Relaxed structures from a DFT study of these cases:
- C on O's site with added H near the interface of amorphous Al2O3 on β-Ga2O3(-201)
- C on O's site near the interface of amorphous Al2O3 on β-Ga2O3(-201)

They can include metastable forms and reference structures, such as a clean host or a free molecule. Learned potentials proposed many of the starting structures, and made any amorphous part.

A periodic cell (Al48CGa60HO161, charge +2, net moment 1 μB), relaxed in r2SCAN:
271
Lattice="10.5862 0 0 0.3246 10.5813 0 0 0 25.3893" pbc="T T T"
Al 0.447 9.936 0.028
Ga 5.956 8.683 0.133
Ga 3.669 6.664 0.214
Ga 9.87 2.256 0.344
Ga 7.814 0.147 0.42
Ga 1.683 4.232 0.451
O 3.371 4.862 0.804
O 5.436 6.946 0.783
O 7.6 9.073 1.023
O 0.978 2.664 1.076
O 0.39 5.511 1.065
O 4.754 9.958 1.098
O 9.579 0.47 1.166
O 3.872 1.916 1.234
O 6.196 4.024 1.151
O 8.381 6.134 1.153
O 6.646 1.44 1.251
O 2.598 7.7 1.27
O 10.48 8.493 1.295
O 1.838 10.433 1.304
O 8.801 3.393 1.388
Ga 6.452 5.886 2.012
Ga 4.335 3.766 2.07
Ga 2.073 1.603 2.228
Ga 1.032 7.189 2.23
Ga 8.687 8.024 2.179
Ga 3.203 9.278 2.159
Ga 5.06 0.793 2.411
Ga 7.267 2.903 2.47
Ga 9.375 4.952 2.47
Ga 10.84 10.116 2.624
O 4.935 5.306 3.122
O 7.118 7.362 3.145
O 2.76 3.218 3.153
O 3.313 0.389 3.294
O 5.502 2.526 3.316
O 7.664 4.638 3.348
O 9.893 6.718 3.252
O 2.067 6.037 3.413
O 4.284 8.194 3.409
O 1.492 8.832 3.39
O 9.256 9.448 3.441
O 0.623 1.081 3.478
O 6.449 10.261 3.503
O 8.321 1.773 3.589
O 10.514 3.935 3.561
Ga 3.779 6.5 3.931
Ga 5.985 8.536 4.001
Ga 7.793 0.104 4.133
Ga 10.006 2.27 4.135
Ga 1.653 4.365 4.052
Ga 3.203 0.527 5.147
Ga 9.764 6.879 5.122
Ga 5.384 2.653 5.159
Ga 7.56 4.779 5.193
Ga 1.403 8.943 5.228
O 4.898 0.976 5.73
O 7.072 3.094 5.749
O 9.262 5.211 5.736
O 0.858 7.276 5.737
O 3.664 6.611 5.846
O 3.08 9.439 5.75
O 2.058 1.722 5.94
O 1.491 4.495 5.923
O 6.416 5.996 5.904
O 8.62 8.062 5.933
O 5.87 8.728 5.891
O 10.816 10.161 5.945
O 7.697 0.263 5.977
O 9.873 2.399 5.988
O 4.239 3.829 5.955
Ga 2.652 3.266 6.939
Ga 4.852 5.422 6.883
Ga 7.066 7.505 6.935
Ga 4.109 8.369 6.937
Ga 9.261 9.583 6.95
Ga 6.275 10.472 6.948
Ga 0.523 1.119 6.954
Ga 8.136 2.021 6.972
Ga 10.287 4.144 6.986
Ga 1.904 6.234 6.952
O 9.363 0.743 7.947
O 6.575 1.455 7.992
O 0.912 2.899 7.99
O 8.721 3.562 8.03
O 3.112 5.017 7.978
O 0.357 5.654 8.007
O 5.291 7.141 7.954
O 2.552 7.77 7.957
O 7.478 9.246 7.984
O 4.741 9.903 7.993
O 5.906 4.391 8.144
O 1.565 0.057 8.21
O 3.671 2.197 8.192
O 8.096 6.456 8.208
O 10.296 8.525 8.204
Ga 5.363 2.701 8.518
Ga 3.252 0.502 8.771
Ga 7.586 4.801 8.775
Ga 9.797 6.858 8.78
Ga 1.407 8.952 8.758
Ga 9.288 0.827 9.793
Ga 0.798 3.019 9.847
Ga 3.003 5.127 9.84
Ga 5.185 7.253 9.811
Ga 7.374 9.367 9.843
O 0.387 1.305 10.391
O 5.482 2.896 10.445
H 6.478 2.88 10.42
O 2.522 3.433 10.407
O 4.682 5.598 10.436
O 6.861 7.698 10.426
O 9.087 9.738 10.402
O 3.167 0.659 10.649
C 8.051 2.038 10.642
O 10.244 4.218 10.648
O 4.005 8.42 10.599
O 1.283 9.066 10.629
O 7.463 4.929 10.661
O 1.848 6.306 10.656
O 9.68 6.963 10.656
O 6.195 10.538 10.658
Ga 1.363 0.232 11.629
Ga 2.467 7.838 11.645
Ga 4.64 9.925 11.599
Ga 3.424 2.385 11.736
Ga 8.668 3.732 11.705
Ga 0.284 5.749 11.665
Ga 7.897 6.645 11.685
Ga 10.106 8.698 11.658
Ga 6.476 1.395 11.807
Ga 5.683 4.619 11.766
O 4.11 3.942 12.617
O 10.734 10.239 12.646
O 4.75 1.241 12.71
O 1.944 1.764 12.7
O 6.337 6.108 12.735
O 8.557 8.134 12.683
O 2.907 9.601 12.666
O 9.677 2.539 12.83
O 6.87 3.344 12.77
O 9.113 5.389 12.777
O 0.704 7.506 12.775
O 7.56 0.376 12.925
O 1.293 4.651 12.852
O 3.468 6.823 12.943
O 5.68 8.921 12.863
Ga 9.267 0.847 13.389
Ga 0.778 2.994 13.405
Ga 2.953 5.137 13.457
Ga 5.142 7.284 13.495
Ga 7.384 9.269 13.456
Al 2.807 9.741 14.437
Al 4.677 1.23 14.534
Al 6.88 3.4 14.565
Al 9.137 5.495 14.608
Al 0.573 7.638 14.591
O 6.308 1.76 15.004
O 4.464 10.176 14.952
O 8.548 3.872 15.092
O 0.191 5.973 15.116
O 2.179 8.238 15.147
O 1.304 0.24 15.166
O 9.099 0.97 15.214
O 0.724 2.909 15.231
O 5.655 4.544 15.238
O 2.879 5.043 15.261
O 8.013 6.681 15.329
O 5.326 7.382 15.334
O 7.274 9.474 15.285
O 3.529 2.322 15.355
O 10 8.752 15.404
Al 1.865 1.723 16.011
Al 6.431 6.087 15.955
Al 7.334 0.673 16.101
Al 4.065 3.905 16.115
Al 9.646 2.734 16.238
Al 5.576 9.051 16.185
Al 10.521 10.344 16.188
Al 1.366 5.156 16.446
Al 8.471 8.28 16.436
Al 2.361 8.307 16.947
O 5.688 0.127 17.104
O 0.115 1.368 17.145
O 7.971 2.242 17.082
O 10.491 4.178 17.201
O 1.528 6.782 17.344
O 3.96 9.06 17.257
O 8.733 10.182 17.251
O 2.666 4.172 17.428
O 6.94 5.241 17.411
O 6.745 8.057 17.353
O 2.626 1.043 17.548
O 1.052 9.442 17.477
O 5.107 3.487 17.697
O 9.323 7.194 17.714
Al 4.111 0.147 17.922
Al 6.986 3.403 18.111
Al 1.112 0.43 18.281
Al 8.221 5.939 18.381
Al 3.812 4.108 18.738
Al 0.35 7.426 18.672
Al 7.713 0.473 18.767
Al 10.223 4.112 18.933
O 8.47 4.244 18.998
Al 6.595 8.239 19.127
O 6.648 1.889 19.208
O 10.686 5.772 19.565
O 2.044 7.908 19.648
O 4.361 0.443 19.671
O 4.146 5.567 19.662
O 7.48 6.797 19.735
O 4.887 8.334 19.712
O 7.519 9.608 19.722
O 9.113 0.679 19.885
O 0.455 2.878 19.882
O 10.241 8.645 19.913
O 1.1 0.183 19.956
O 3.471 2.933 20.011
Al 3.567 7.174 20.125
Al 5.196 2.067 20.293
Al 1.935 3.088 20.841
Al 4.405 9.711 20.803
Al 1.212 9.111 20.898
Al 8.974 9.575 20.948
Al 10.561 1.296 20.958
O 5.8 3.72 20.957
Al 5.005 5.298 21.338
Al 0.307 5.824 21.317
Al 7.96 6.479 21.413
O 1.651 4.677 21.679
O 9.225 5.236 21.839
O 4.055 6.862 21.805
O 2.893 9.443 21.766
O 8.621 8.024 21.949
O 10.565 10.245 21.919
O 5.369 1.475 21.982
O 1.553 1.829 21.967
O 0.85 7.365 21.984
O 6.377 6.237 22.078
O 5.534 9.31 22.085
O 9.461 2.2 22.203
O 8.113 10.576 22.297
Al 6.129 0.073 22.758
Al 5.59 3.136 22.769
O 4.271 4.401 22.756
Al 5.457 7.638 22.838
Al 8.87 3.734 22.895
Al 9.229 0.649 23.237
Al 2.639 4.767 23.184
O 7.178 3.703 23.484
Al 3.089 9.415 23.569
Al 1.73 1.723 23.7
Al 0.958 7.378 23.734
Al 8.605 8.257 23.72
O 6.893 7.949 23.997
O 3.045 0.534 24.103
O 2.05 3.411 24.153
O 2.174 6.148 24.198
O 9.852 7.019 24.238
O 4.248 8.16 24.188
O 1.503 8.962 24.247
O 0.216 1.03 24.345
O 5.261 2.416 24.408
O 9.75 4.127 24.394
O 9.389 9.719 24.389
O 6.189 10.494 24.505
O 8.247 1.663 24.657
Al 6.809 2.881 25.149
Al 4.48 0.972 25.15
Al 9.574 5.632 25.296

A periodic cell (Al48CGa60HO161, charge +3), relaxed in r2SCAN:
271
Lattice="10.5862 0 0 0.3246 10.5813 0 0 0 25.3893" pbc="T T T"
Al 0.478 9.927 0.013
Ga 5.989 8.661 0.116
Ga 3.702 6.638 0.181
Ga 9.911 2.247 0.335
Ga 7.851 0.116 0.413
Ga 1.719 4.222 0.416
O 3.404 4.838 0.831
O 5.466 6.92 0.792
O 1.015 2.67 1.109
O 0.416 5.495 1.085
O 7.611 9.06 1.069
O 4.786 9.918 1.118
O 9.616 0.448 1.195
O 3.919 1.886 1.238
O 6.256 3.983 1.16
O 8.41 6.095 1.172
O 6.684 1.385 1.309
O 2.638 7.658 1.271
O 10.503 8.46 1.318
O 1.877 10.41 1.316
O 8.889 3.33 1.489
Ga 6.487 5.851 1.982
Ga 4.377 3.732 2.059
Ga 3.238 9.241 2.132
Ga 2.119 1.571 2.205
Ga 1.069 7.148 2.205
Ga 8.723 7.986 2.162
Ga 5.105 0.755 2.394
Ga 7.307 2.859 2.471
Ga 9.421 4.918 2.473
Ga 10.876 10.079 2.617
O 4.988 5.265 3.133
O 2.83 3.16 3.175
O 7.167 7.299 3.156
O 3.36 0.364 3.307
O 9.92 6.674 3.277
O 5.554 2.488 3.356
O 7.715 4.58 3.391
O 2.101 6.018 3.427
O 4.298 8.162 3.418
O 1.53 8.794 3.381
O 0.672 1.046 3.498
O 9.296 9.401 3.472
O 10.556 3.942 3.633
O 6.451 10.229 3.56
O 8.33 1.758 3.689
Ga 3.821 6.46 3.914
Ga 6.015 8.477 3.932
Ga 1.726 4.329 4.004
Ga 7.819 0.056 4.098
Ga 10.05 2.249 4.077
Ga 3.238 0.496 5.141
Ga 9.787 6.84 5.125
Ga 5.42 2.619 5.182
Ga 7.595 4.725 5.206
Ga 1.44 8.9 5.199
O 4.935 0.95 5.81
O 9.278 5.173 5.832
O 0.876 7.246 5.759
O 3.104 9.414 5.768
O 7.087 3.068 5.885
O 1.596 4.467 5.896
O 3.696 6.58 5.857
O 5.888 8.613 5.85
O 10.845 10.117 5.911
O 7.646 0.237 5.989
O 2.116 1.695 5.98
O 9.901 2.434 5.986
O 4.282 3.803 5.964
O 6.455 5.909 5.971
O 8.635 8.011 5.963
Ga 8.228 1.899 6.808
Ga 10.529 4.14 6.815
Ga 6.249 10.242 6.791
Ga 0.588 1.055 6.944
Ga 4.871 5.371 6.923
Ga 1.96 6.225 6.945
Ga 4.108 8.297 6.928
Ga 2.75 3.221 6.98
Ga 7.091 7.428 6.961
Ga 9.317 9.508 6.953
O 9.427 0.671 7.834
O 0.911 2.894 7.981
O 3.132 4.993 7.981
O 0.397 5.595 8.007
O 5.317 7.111 7.968
O 2.579 7.735 7.985
O 7.474 9.251 7.975
O 4.787 9.85 7.98
O 1.603 0.021 8.213
O 3.787 2.133 8.206
O 8.149 6.383 8.216
O 10.325 8.472 8.217
O 5.872 4.356 8.26
O 6.897 1.676 8.478
O 8.528 3.273 8.483
Ga 3.296 0.448 8.783
Ga 9.847 6.802 8.814
Ga 1.43 8.924 8.785
Ga 5.342 2.727 8.877
Ga 7.509 4.848 8.888
C 7.928 2.255 9.317
Ga 9.277 0.848 9.704
Ga 2.956 5.197 9.846
Ga 5.139 7.297 9.829
Ga 7.302 9.446 9.849
Ga 0.731 3.106 9.851
H 7.437 2.755 10.154
O 0.301 1.383 10.358
O 2.46 3.504 10.369
O 4.654 5.623 10.427
O 6.838 7.739 10.384
O 9.026 9.836 10.367
O 3.114 0.673 10.63
O 1.803 6.397 10.627
O 3.964 8.483 10.582
O 1.236 9.123 10.628
O 5.823 0.075 10.652
O 5.294 2.807 10.734
O 10.159 4.299 10.668
O 7.448 4.921 10.746
O 9.643 7.02 10.667
Ga 1.324 0.309 11.612
Ga 4.577 9.986 11.64
Ga 3.432 2.474 11.686
Ga 0.276 5.858 11.701
Ga 7.835 6.759 11.723
Ga 2.43 7.913 11.679
Ga 10.067 8.783 11.651
Ga 5.637 4.61 11.756
Ga 6.223 1.54 11.915
Ga 8.69 3.95 11.923
O 1.907 1.852 12.609
O 8.5 8.267 12.646
O 10.678 10.33 12.602
O 7.522 0.5 12.739
O 9.669 2.589 12.722
O 6.947 3.29 12.728
O 4.08 4.002 12.671
O 6.297 6.131 12.712
O 2.843 9.64 12.664
O 4.601 1.21 12.798
O 1.271 4.716 12.836
O 9.096 5.551 12.835
O 0.666 7.577 12.784
O 5.666 8.947 12.813
O 3.446 6.875 12.93
Ga 9.205 0.928 13.361
Ga 0.768 3.045 13.39
Ga 7.336 9.416 13.437
Ga 2.925 5.2 13.494
Ga 5.123 7.327 13.506
Al 2.741 9.766 14.45
Al 4.601 1.222 14.63
Al 6.873 3.406 14.603
Al 0.536 7.694 14.627
Al 9.117 5.58 14.679
O 6.261 1.772 14.941
O 4.401 10.149 14.935
O 8.55 3.928 15.009
O 1.249 0.298 15.124
O 10.765 6.023 15.123
O 9.045 1.014 15.17
O 0.676 2.945 15.195
O 5.646 4.569 15.207
O 2.135 8.272 15.173
O 2.852 5.091 15.286
O 7.967 6.746 15.331
O 5.291 7.411 15.333
O 7.224 9.552 15.254
O 3.466 2.353 15.381
O 9.941 8.802 15.397
Al 1.792 1.755 16.032
Al 6.398 6.12 15.956
Al 7.25 0.729 16.139
Al 4.027 3.934 16.13
Al 9.607 2.788 16.211
Al 5.51 9.093 16.193
Al 10.467 10.397 16.178
Al 1.341 5.207 16.482
Al 8.426 8.337 16.459
O 5.564 0.206 17.009
O 7.902 2.363 16.956
Al 2.306 8.356 17.002
O 0.065 1.426 17.115
O 10.452 4.214 17.177
O 8.669 10.265 17.249
O 1.469 6.824 17.349
O 6.713 8.133 17.346
O 3.917 9.09 17.277
O 2.625 4.21 17.448
O 6.922 5.276 17.398
O 1 9.516 17.442
O 2.554 1.075 17.556
O 5.073 3.538 17.661
O 9.283 7.215 17.706
Al 4.043 0.183 17.934
Al 6.951 3.425 18.093
Al 1.025 0.473 18.306
Al 8.211 5.942 18.379
Al 3.796 4.126 18.741
Al 0.303 7.418 18.71
Al 7.774 0.505 18.878
Al 10.205 4.094 18.922
O 8.45 4.243 18.978
O 6.626 1.902 19.137
Al 6.604 8.257 19.137
O 10.677 5.741 19.555
O 2.092 7.907 19.613
O 4.366 0.444 19.672
O 4.168 5.566 19.669
O 7.471 6.795 19.731
O 4.907 8.335 19.726
O 7.529 9.611 19.74
O 0.462 2.853 19.841
O 9.145 0.673 19.905
O 10.291 8.581 19.932
O 1.163 0.165 19.963
O 3.487 2.929 19.997
Al 3.59 7.175 20.133
Al 5.217 2.058 20.274
Al 1.937 3.049 20.81
Al 4.408 9.711 20.804
Al 10.53 1.259 20.919
Al 1.232 9.098 20.851
Al 9.058 9.577 20.891
O 5.819 3.71 20.952
Al 5.031 5.29 21.335
Al 0.326 5.806 21.305
Al 7.987 6.473 21.403
O 1.662 4.64 21.66
O 4.081 6.847 21.817
O 2.91 9.412 21.77
O 9.247 5.219 21.85
O 8.653 8.007 21.933
O 10.605 10.222 21.938
O 5.413 1.462 21.972
O 1.57 1.808 21.95
O 0.914 7.306 21.999
O 6.407 6.222 22.083
O 5.531 9.307 22.104
O 9.503 2.19 22.25
O 8.15 10.524 22.338
Al 5.616 3.124 22.746
Al 6.164 0.053 22.75
O 4.298 4.389 22.761
Al 5.487 7.623 22.826
Al 8.904 3.72 22.897
Al 9.269 0.628 23.216
Al 2.655 4.739 23.151
O 7.204 3.687 23.481
Al 3.114 9.385 23.554
Al 1.75 1.697 23.667
Al 0.992 7.35 23.729
Al 8.636 8.272 23.675
O 6.928 7.945 24
O 3.065 0.508 24.104
O 2.074 3.384 24.144
O 2.194 6.096 24.225
O 9.879 7.023 24.249
O 4.276 8.13 24.204
O 1.538 8.93 24.27
O 0.251 1.013 24.372
O 5.283 2.406 24.407
O 9.753 4.104 24.44
O 9.417 9.712 24.423
O 6.218 10.485 24.517
O 8.27 1.664 24.706
Al 4.501 0.959 25.122
Al 6.838 2.866 25.111
Al 9.604 5.637 25.292

A periodic cell (Al48CGa60HO161, charge +3), relaxed in r2SCAN:
271
Lattice="10.5862 0 0 0.3246 10.5813 0 0 0 25.3893" pbc="T T T"
Al 0.467 9.933 0.031
Ga 5.971 8.682 0.133
Ga 3.687 6.658 0.208
Ga 9.892 2.254 0.346
Ga 7.842 0.142 0.432
Ga 1.704 4.231 0.445
O 3.393 4.856 0.809
O 5.457 6.943 0.782
O 7.612 9.07 1.033
O 1 2.667 1.083
O 0.406 5.509 1.069
O 4.77 9.954 1.099
O 9.603 0.469 1.177
O 3.894 1.912 1.238
O 6.22 4.014 1.151
O 8.398 6.133 1.159
O 6.664 1.431 1.262
O 2.62 7.691 1.272
O 10.498 8.49 1.303
O 1.862 10.428 1.307
O 8.837 3.383 1.412
Ga 6.478 5.885 2.005
Ga 4.358 3.764 2.078
Ga 2.098 1.6 2.227
Ga 1.055 7.181 2.231
Ga 8.707 8.021 2.184
Ga 3.224 9.271 2.157
Ga 5.085 0.795 2.414
Ga 7.288 2.897 2.47
Ga 9.411 4.947 2.466
Ga 10.863 10.109 2.628
O 4.964 5.307 3.123
O 2.788 3.21 3.159
O 7.139 7.355 3.156
O 3.344 0.385 3.299
O 5.529 2.525 3.336
O 7.69 4.637 3.343
O 9.915 6.713 3.258
O 2.09 6.034 3.426
O 4.301 8.191 3.414
O 1.516 8.824 3.391
O 9.276 9.45 3.447
O 0.656 1.074 3.481
O 6.465 10.26 3.514
O 8.335 1.776 3.608
O 10.541 3.942 3.581
Ga 3.804 6.495 3.938
Ga 6.003 8.535 3.996
Ga 7.809 0.102 4.136
Ga 10.033 2.264 4.113
Ga 1.688 4.358 4.057
Ga 3.247 0.516 5.149
Ga 9.789 6.875 5.124
Ga 5.415 2.656 5.185
Ga 7.591 4.774 5.17
Ga 1.433 8.934 5.224
O 4.937 0.977 5.757
O 7.102 3.104 5.784
O 9.283 5.207 5.76
O 0.879 7.273 5.753
O 3.104 9.435 5.76
O 4.261 3.842 5.947
O 1.535 4.485 5.935
O 3.696 6.606 5.859
O 8.64 8.073 5.912
O 5.884 8.714 5.893
O 10.843 10.154 5.935
O 7.704 0.272 5.989
O 2.122 1.715 5.965
O 9.92 2.384 5.97
O 6.46 5.954 5.969
Ga 0.565 1.113 6.932
Ga 10.379 4.122 6.937
Ga 4.872 5.397 6.916
Ga 7.082 7.527 6.917
Ga 4.135 8.354 6.934
Ga 9.291 9.575 6.934
Ga 8.165 1.993 6.952
Ga 2.726 3.247 6.972
Ga 1.937 6.233 6.955
Ga 6.293 10.491 6.983
O 9.39 0.73 7.924
O 0.959 2.891 7.987
O 8.824 3.494 8.029
O 3.151 5.021 7.995
O 0.388 5.64 8.02
O 5.306 7.122 7.979
O 2.577 7.766 7.969
O 7.49 9.25 7.978
O 4.762 9.892 8.001
O 6.636 1.474 8.092
O 1.58 0.064 8.211
O 3.761 2.205 8.238
O 5.927 4.349 8.216
O 8.143 6.49 8.162
O 10.317 8.534 8.207
Ga 7.673 4.787 8.498
Ga 3.273 0.511 8.755
Ga 5.431 2.677 8.802
Ga 9.834 6.864 8.778
Ga 1.433 8.957 8.755
Ga 9.297 0.802 9.748
Ga 0.754 3.058 9.831
Ga 3.014 5.139 9.85
Ga 5.162 7.265 9.828
Ga 7.343 9.394 9.829
H 6.517 5.127 10.297
O 0.353 1.337 10.381
O 2.455 3.483 10.422
O 7.484 5.006 10.445
O 6.851 7.716 10.418
O 9.059 9.759 10.392
O 4.741 5.551 10.471
O 3.128 0.638 10.629
C 8.108 2.083 10.641
O 10.17 4.251 10.636
O 3.992 8.423 10.616
O 1.264 9.083 10.625
O 6.162 10.578 10.615
O 5.274 2.834 10.693
O 1.854 6.323 10.659
O 9.664 6.994 10.656
Ga 1.35 0.254 11.618
Ga 3.448 2.386 11.65
Ga 0.265 5.782 11.641
Ga 4.615 9.959 11.614
Ga 6.35 1.537 11.699
Ga 7.874 6.733 11.715
Ga 2.446 7.866 11.66
Ga 10.097 8.73 11.654
Ga 8.626 3.765 11.758
Ga 5.483 4.53 12.001
O 1.938 1.783 12.647
O 10.706 10.27 12.63
O 4.705 1.203 12.725
O 9.02 5.428 12.743
O 6.292 6.104 12.677
O 8.529 8.215 12.685
O 2.874 9.602 12.666
O 7.519 0.49 12.798
O 9.652 2.542 12.793
O 6.86 3.41 12.79
O 3.95 3.914 12.771
O 0.674 7.522 12.775
O 5.672 8.927 12.83
O 1.197 4.682 12.864
O 3.45 6.823 12.938
Ga 9.226 0.859 13.383
Ga 0.775 2.981 13.379
Ga 7.346 9.386 13.418
Ga 2.827 5.196 13.516
Ga 5.126 7.304 13.488
Al 2.77 9.75 14.439
Al 4.633 1.239 14.54
Al 6.869 3.41 14.613
Al 9.106 5.525 14.602
Al 0.536 7.663 14.6
O 4.428 10.175 14.939
O 6.273 1.775 14.986
O 8.546 3.893 15.06
O 10.742 5.997 15.108
O 1.269 0.256 15.153
O 9.058 0.982 15.195
O 0.69 2.91 15.202
O 5.631 4.57 15.232
O 2.144 8.248 15.151
O 2.829 5.08 15.307
O 7.98 6.705 15.311
O 5.301 7.404 15.319
O 7.242 9.528 15.251
O 3.493 2.334 15.371
O 9.963 8.775 15.399
Al 1.827 1.732 16.015
Al 6.405 6.121 15.964
Al 7.281 0.698 16.118
Al 4.029 3.918 16.123
Al 9.623 2.756 16.221
Al 5.536 9.081 16.169
Al 10.482 10.366 16.185
Al 8.445 8.3 16.429
Al 1.334 5.181 16.476
O 7.935 2.296 17.032
Al 2.324 8.328 16.959
O 5.63 0.151 17.07
O 0.081 1.391 17.131
O 10.469 4.188 17.191
O 8.696 10.217 17.247
O 1.488 6.802 17.347
O 6.724 8.082 17.329
O 3.927 9.072 17.254
O 6.927 5.259 17.404
O 2.636 4.182 17.452
O 1.014 9.468 17.468
O 2.583 1.054 17.553
O 5.087 3.51 17.686
O 9.298 7.206 17.707
Al 4.071 0.158 17.921
Al 6.966 3.422 18.1
Al 1.063 0.448 18.287
Al 8.212 5.943 18.38
Al 3.8 4.116 18.744
Al 0.324 7.422 18.686
Al 7.749 0.49 18.813
Al 10.207 4.103 18.929
O 8.453 4.247 18.991
Al 6.595 8.254 19.116
O 6.629 1.898 19.178
O 10.675 5.76 19.559
O 2.054 7.904 19.637
O 4.35 0.446 19.668
O 4.156 5.569 19.664
O 7.469 6.805 19.729
O 4.89 8.34 19.704
O 7.52 9.615 19.722
O 9.12 0.688 19.896
O 0.451 2.868 19.865
O 10.253 8.608 19.929
O 1.108 0.169 19.961
O 3.472 2.934 20.015
Al 3.574 7.177 20.119
Al 5.187 2.059 20.283
Al 1.925 3.077 20.831
Al 4.404 9.71 20.799
Al 10.53 1.285 20.938
O 5.8 3.716 20.949
Al 1.215 9.093 20.896
Al 9.001 9.597 20.925
Al 5.015 5.304 21.336
Al 0.311 5.821 21.312
Al 7.968 6.491 21.406
O 1.651 4.667 21.672
O 9.227 5.241 21.84
O 4.068 6.865 21.802
O 2.898 9.433 21.766
O 8.629 8.034 21.942
O 10.573 10.237 21.926
O 5.38 1.473 21.975
O 1.544 1.82 21.958
O 0.874 7.35 21.988
O 6.389 6.237 22.082
O 5.536 9.312 22.082
O 9.474 2.205 22.223
O 8.125 10.573 22.311
O 4.281 4.396 22.75
Al 6.138 0.068 22.753
Al 5.597 3.129 22.764
Al 5.466 7.641 22.834
Al 8.878 3.741 22.899
Al 9.244 0.646 23.242
Al 2.644 4.758 23.173
O 7.182 3.69 23.482
Al 3.099 9.407 23.565
Al 1.738 1.715 23.69
Al 0.975 7.37 23.736
Al 8.625 8.268 23.71
O 6.91 7.961 23.992
O 3.052 0.527 24.1
O 2.062 3.402 24.147
O 2.188 6.134 24.203
O 9.866 7.024 24.237
O 4.261 8.154 24.19
O 1.517 8.954 24.253
O 0.23 1.027 24.352
O 5.268 2.402 24.408
O 9.752 4.131 24.403
O 9.404 9.721 24.403
O 6.195 10.495 24.503
O 8.261 1.664 24.673
Al 6.822 2.868 25.147
Al 4.481 0.956 25.154
Al 9.589 5.641 25.296
